[rev-vdW-DF2//r2SCAN+rVV10] a-SiO2 with a free-OH surface coverage of 1.4 groups/nm², etch step (*O)3SiF + HF(g) → (*O)2SiF2 + *OH (HF breaking the Si-O back bond), at the Si that starts bonded to F at 1.58, O at 1.63, O at 1.63 and O at 1.65 Å, whose 1.65 Å bond breaks, 1.45 nm² cell (remark: not checked against measurements; one patch of a glass that a learned potential made; one site of one small amorphous model; the surface is metastable, as it has a lower form): reactant adsorption energy (negative if bound) = -0.58 eV
[r2SCAN-D4//ωB97X-D3(BJ)] the gas-phase dissociation tBu-amd → (CH3)3CNCNC(CH3)3 + CH3, parent molecule: the neutral radical of the N,N'-di-tert-butylacetamidinato ligand (remark: not checked against measurements): BDE at 0 K = 0.50 eV
[PBEsol] In4Lu5Ni2 (space group Pbam), r2SCAN structure, axes c < a < b: ballistic conductance per unit area across the (111) plane = 0.468 ×10¹⁵ S/m²
[r2SCAN+rVV10 on rescaled PBEsol geometries] Si2W, ledge along [1-10] on the (110)-oriented surface, C11b structure, unreconstructed, one layer high, from the vicinal (2 2 -1) surface with terraces 15.6 Å wide, second lowest-energy edge termination in PBEsol at midway chemical potentials, whose least coordinated atom is Si with 5 neighbours, stoichiometric (remark: such dipoles came out smaller than the few measured ones): dipole moment per step-edge period μ_step (positive for a work function decrease) = -0.278 D
[B2GP-PLYP-D3(BJ)//ωB97X-D3(BJ)] gaseous VBr, name: vanadium monobromide (remark: not checked against measurements; a ground state's spin is unsure): EA_adiab = 1.19 eV, anion VDE = 1.25 eV
[B3LYP-D4/C-PCM with 12 explicit outer waters] [GaF4(H2O)2]⁻ in aqueous solution, octahedral, singlet: average first-shell Ga–F distance = 1.914 angstrom, average Ga–O_w bond distance = 2.032 angstrom, number of solute–outer water hydrogen bonds with the solute as donor = 4, H-bond count with outer waters (solute as acceptor) = 7
[r2SCAN] amorphous In-Ga-Zn-O (In:Ga:Zn = 3:1:2), O atom (bonded to 3 In and 1 Zn; 3.67 Å from the defect) at an O vacancy holding one H (charge -1; as H on metal; the missing O was bonded to 3 In and 1 Zn; nearest metals In at 1.7 Å, In at 2.1 Å, In at 2.5 Å, In at 2.7 Å and Zn at 3.7 Å) (remark: not checked against measurements; a learned potential made the glass; it may ionize in a larger cell; metals trap two of the electrons, and in HSE06 such forms are almost never as stable as charge +1; without the cell's charged background, about 0.2 eV higher per unit of positive charge; with the core hole its sign may differ): initial-state oxygen 1s core-electron binding energy minus its mean value in the film without defects = -0.41 eV, O 1s binding energy shift in the initial-state approximation, relative to the same atom without the defect = 0.05 eV
[r2SCAN+rVV10] amorphous Al2O3 surface with an OH density of 7.2 nm⁻², reaction O-H* + Mo(PhEt)2 → O-Mo(PhEt)(PhEt·H)* (Mo(PhEt)2 = bis(ethylbenzene)molybdenum) at a full inhibitor layer of acetic acid (bound by AcOH + OH* → C2H3O2* + H2O; 5.4 per nm²), 1.11 nm² cell (remark: not checked against measurements; an unconfirmed saddle; one patch of a glass that a learned potential made; the reference layer relaxed to a lower form; the slab has a lower form): E_TS relative to the separated reactants = 4.03 eV, E_a from the adsorbed state = 4.83 eV, transition-state destabilization by the inhibitor (positive if raised), inhibited minus uninhibited surface at their respective best sites = 3.76 eV
[RPBE//rev-vdW-DF2] reaction Zn(C2H5)(dmap)* → Zn(dmap)* + C2H5* on Cu(111), dmap: 1-dimethylamino-2-propoxide: energy of the activated complex relative to the reactant in the gas phase = 0.74 eV
[r2SCAN-D4//ωB97X-D3(BJ)] reaction RuH(CO)3(g) → RuH(CO)2(g) + CO(g) (remark: not checked against measurements): BDE at 0 K = 1.82 eV
[PBEsol] clean Si0.25Ge0.75(001)-2×1, band of the antisymmetric Si-H stretch of SiH2 bonded to two Si (one mode per cell) at the reacting site after the step Si2H6(g) → Si2H5* + H* (at the two atoms of one dimer (bare Si and bare Si)), 2.5 nm² cell (remark: not checked against measurements; the product may have lower forms): surface-normal component of the infrared intensity per cell = 0.2 km/mol
[HSE06 ΔSCF on r2SCAN geometries] In-Ga-O in the amorphous phase (In:Ga at. ratio 1:2), Ga atom (with a share of the trapped electrons; neighbours O at 1.87, 1.88 and 1.92 Å; nearest metal In at 2.54 Å; 1.44 Å from the defect) at an O vacancy (charge 0; the missing O was bonded to 1 In and 2 Ga; nearest metals Ga at 1.4 Å, Ga at 2.0 Å, In at 2.1 Å, Ga at 3.4 Å and Ga at 3.4 Å) (remark: not checked against measurements; a learned potential made the glass): Ga 2p core-level binding energy shift relative to the Ga average in the defect-free film = 0.05 eV